{"compound": "trigonal CGeSn10", "space_group": "P3m1", "method": "PET-OMat-S (machine-learned potential)", "incompressibility [GPa]": 40}
{"compound": "Bi2S3", "space_group": "R-3c", "system": "-0.8% uniaxial strain along [0001]", "method": "HSE06 hybrid DFT", "calculated lowest direct bandgap [eV]": 2.095, "energy relative to the unstrained structure [meV atom⁻¹]": 0.152, "uniaxial stress σ (positive in tension) [GPa]": -0.216, "observed": "Bi2S3 (Pnma): smallest direct gap = 1.7 eV (electrodeposited film)"}
{"compound": "monoclinic Al4As2InSb3", "space_group": "Cm", "system": "under uniaxial strain of -2% in the [010] direction", "method": "HSE06 hybrid DFT", "calculated bandgap [eV]": 1.39}
{"compound": "tetragonal CaGeO", "space_group": "P4/nmm", "method": "DFT (PBEsol)", "mean atomic volume [Å^3/atom]": 16.1}
{"compound": "orthorhombic CGe2Si2Ta", "space_group": "Imm2", "method": "DFT (PBEsol)", "mean atomic volume [Å^3/atom]": 17.5}
{"compound": "trirutile Bi2MgO6", "system": "under uniaxial strain of +2% in the [001] direction", "method": "PET-OMat-S+D3(BJ) (machine-learned potential)", "energy relative to the unstrained structure [meV atom⁻¹]": 3.127, "uniaxial stress σ (positive in tension) [GPa]": 3.824}
{"compound": "PbCdSn2Sb4", "space_group": "I-4", "system": "+1.6% biaxial strain in the (001) plane", "method": "r2SCAN meta-GGA", "lowest zone-center optical phonon frequency (negative if imaginary) [cm-1]": 24.10}
{"compound": "K2RbSc3Te6", "space_group": "Cm", "method": "mBJ", "remark": "doubtful", "electron effective mass m* [m_0]": 0.84}
{"compound": "LiBa2O6I", "space_group": "Fm-3m", "method": "r2SCAN meta-GGA", "lowest zone-center optical phonon frequency (negative if imaginary) [cm-1]": 118.7}
{"compound": "trigonal IIrO6Sr", "space_group": "P312", "method": "r²SCAN+rVV10", "calculated lowest direct bandgap [eV]": 1.624}
{"compound": "Fe3PtCo2", "space_group": "Cmmm", "method": "PBEsol+DMFT", "max. long-lived d moment (PM state) [μB]": 2.066, "largest unscreened (instantaneous) d-shell local moment [μB]": 2.510}
{"compound": "cubic AlGaTi2", "space_group": "Fm-3m", "system": "same cell size and shape as Sc2GaAl", "method": "DFT (PBEsol)", "calculated bandgap [eV]": 0.00}
{"compound": "orthorhombic Cu2Fr2Te4Ti", "space_group": "C222", "method": "r²SCAN+D3(BJ)", "ε∞ (isotropic average)": 6.734, "static refractive index n(0) averaged over directions": 2.595}
{"compound": "In3GaP3Sb", "space_group": "R3m", "method": "DFT (PBEsol)", "remark": "without LO-TO splitting", "ω_max(Γ) [cm-1]": 346}
{"compound": "monoclinic AsBa2Ca2Li4Sb3", "space_group": "Cm", "method": "MACE-MPA-0 (machine-learned potential)", "E_form [eV/atom]": -0.96}
{"compound": "YCoH6", "space_group": "R-3m", "method": "DFT (PBEsol)", "hole effective mass (harmonic mean over directions) [m_0]": 0.326, "Hill-averaged shear modulus GH [GPa]": 58.02, "isotropic Young's modulus in the Voigt–Reuss–Hill (VRH) scheme [GPa]": 142.8, "c11 [GPa]": 190.2, "c12 [GPa]": 48.89}